Calculated properties

compound  space group  system  functional  remark  result
monoclinic BBrMg2N2  C2/c, #15  (22-1) facet  r²SCAN  -  surface formation energy 0.7 J/m^2
InAlSb2  R3m  -  HSE06  -  net magnetization 0.0 μB/atom
orthorhombic CuNaSe3Zr  Pnma, #62  -  r²SCAN  -  E_form -1.3 eV atom⁻¹
monoclinic Mg5O6V  C2/m, #12  -  Boltzmann equation in r²SCAN+U  without scattering by spins  ratio of κph along the most conductive direction to that along the least conductive (300 K, Boltzmann equation, r²SCAN+U) 1.18; lattice thermal conductivity along the least conductive direction at 300 K (r2SCAN+U) 28.6 W/(m K); average lattice thermal conductivity at 300 K from the Boltzmann transport equation with r2SCAN+U 30.85 W/(m K)
ZrTeSe  P21/m  temperature: 300  Boltzmann equation in r²SCAN+rVV10  without scattering by electrons  average κL (r2SCAN, 300 K) 5.55 W/(m K); lattice thermal conductivity along the least conductive direction at 300 K (BTE, r2SCAN) 1.27 W/(m K); ratio of κL in the most conductive direction to that in the least conductive at 300 K (Boltzmann transport, r²SCAN) 6.67
tetragonal La2O5Re  I4/m, #87  gap: HSE06, wavelength: 2000, pitch: 900, height: 1000  Meep, on r²SCAN+rVV10 with the gap of HSE06  -  flat-lens zone efficiency η under 2000 nm illumination 44.4 %
Ca2TaMoO6  P21/c  -  r²SCAN  -  average volume per atom 12 Å3/atom
Mg2Cd3TeS4  I-4m2  -  r²SCAN+rVV10  -  theoretical density 4.16 g/cm^3; decomposition energy ΔEd (compound minus competing phases) 51 meV/atom; E_coh 3.29 eV atom⁻¹
monoclinic AgCuF4  P21/c, #14  -  r²SCAN+U  -  shear modulus 20 GPa; E-modulus 55 GPa
trigonal BaO6TeV  P-31c, #163  (10-11) facet  r²SCAN  -  ionization energy 4.9 eV
tetragonal Ag2AlBSe4  I-4, #82  -  r²SCAN  -  shear modulus 18 GPa; E-modulus 49 GPa
rhombohedral C2N3Ti8  R-3m, #166  double counting: following, bands: r2scan, kelvin: 600, wavelength: 5000  r²SCAN+DMFT at 600 K with no U on the anions  -  paramagnetic gap from the DMFT optics calculation 0.0 eV; reflectance at a wavelength of 5000 nm from dynamical mean-field theory 85 %; α(5000 nm) from DMFT 27.1 per μm; DMFT optical conductivity integrated up to 0.5 eV, normalized to the band-structure value 95 %; solar-weighted absorptance of a smooth, flat surface from dynamical mean-field theory 46.3 %; T_vis of a 10 nm metal film from DMFT 27 %
tetragonal zinc aluminum telluride  I-4, #82  -  r²SCAN  -  high-frequency dielectric constant 7.25; wavenumber of the lowest optical phonon at the Γ point 64 1/cm; ω_max(Γ) with LO–TO splitting 335 1/cm
W2Mo3Si3  Ibam  -  r²SCAN  -  E_form -0.3 eV atom⁻¹
tetragonal N4ScZr4  I4/m, #87  (001) facet  r²SCAN  -  surface formation energy 1.5 J/m^2
TaFeGe  Pnma  -  r²SCAN  -  maximum local moment m_max 2.51 μB; saturation magnetisation μ_0M_s 0.00 T; abs((N_↑ − N_↓)/(N_↑ + N_↓)) at EF 0.00 %; FM stabilisation energy against the most favourable competing order -43 meV per magnetic atom
tetragonal CoNdSi  P4/nmm, #129  -  r²SCAN  -  E_form -0.7 eV atom⁻¹
orthorhombic Ag2GeS4Zn  Pmn21, #31  -  r²SCAN  -  average volume per atom 21 Å3/atom
cubic MoZn3  Pm-3m, #221  -  r²SCAN, from the Fermi surface  -  average plasma frequency ωp 4.02 eV
rhombohedral AlInSe6Zn3  R3, #146  -  r²SCAN+rVV10  -  shear modulus 24 GPa; E-modulus 62 GPa
cubic ordered GaSb0.25As0.75  P-43m, #215  -  Boltzmann equation in r²SCAN+rVV10  -  r2SCAN BTE coherent share of κ_lat at 300 K 0.62 %; ratio of κL in the most conductive direction to that in the least conductive at 300 K (Boltzmann transport, r²SCAN) 1.00; lattice thermal conductivity along the least conductive direction at 300 K (BTE, r2SCAN) 28.70 W/(m K); average phonon broadening relative to mode frequency at 300 K from the BTE with the r2SCAN functional 0.58 %; average κ_lat (r2SCAN+vdW, 300 K) 28.7 W/(m K)
orthorhombic Co3GaZr3  Cmcm, #63  -  r²SCAN  -  net magnetization 0.0 μB/atom
Bi2OS2  P4/nmm  -  derived from AMSET without the carriers' screening of phonons (r²SCAN's bands fitted to HSE06's, with spin-orbit coupling), and from the phonons' Boltzmann equation (r²SCAN+rVV10)  -  n-type zT_max at 600 K with κ_lat extrapolated from 300 K 0.513
orthorhombic AlC2Hf4  Cmcm, #63  (023) facet  r²SCAN  -  surface formation energy 2.1 J/m^2
orthorhombic CdLi2Se4Sn  Pmn21, #31  temperature: 300  Boltzmann equation in PET-MAD, on a structure that the potential relaxed and DFT didn't  -  MLIP-BTE ⟨κ_lat⟩ at 300 K 3.71 W/(m K); lattice thermal conductivity along the most conductive direction at 300 K from the Boltzmann transport equation with a machine-learned potential 4.48 W/(m K); Boltzmann-transport lattice thermal conductivity κl along the poorest-conducting direction at 300 K from a machine-learned force field 2.90 W/(m K); MLIP-based Boltzmann-transport lattice thermal conductivity anisotropy (highest/lowest direction) at 300 K 1.55; directionally averaged lattice thermal conductivity κL of the isotopically pure crystal at 300 K from the phonon BTE with an ML potential 3.80 W/(m K); mean relative phonon linewidth at 300 K (BTE, machine-learning potential) 1.60 %
CsCl-type CaPd  Pm-3m  -  r²SCAN  -  average volume per atom 22 Å3/atom
tetragonal Ba5Bi3O  I4/mcm, #140  -  HSE06  -  E_form -1.5 eV atom⁻¹
orthorhombic samarium(III) telluride  Pnma, #62  -  r²SCAN  -  average volume per atom 32 Å3/atom
monoclinic AlCdCuS3  Cm, #8  -  derived from AMSET without the carriers' screening of phonons (r²SCAN's bands fitted to HSE06's, with spin-orbit coupling), and from the phonons' Boltzmann equation (r²SCAN)  -  dimensionless figure of merit at 600 K, optimized over hole concentration, with the phonon thermal conductivity scaled from 300 K 0.17
orthorhombic Ag2GeSe4Sr  I222, #23  -  r²SCAN+rVV10  -  E_form -0.8 eV atom⁻¹
tetragonal CoZr2  I4/mcm, #140  (211) facet  r²SCAN  -  surface formation energy 1.9 J/m^2
hexagonal ordered Hf0.5Ti0.5B2  P6/mmm, #191  -  r²SCAN  -  shear modulus 259 GPa; E-modulus 582 GPa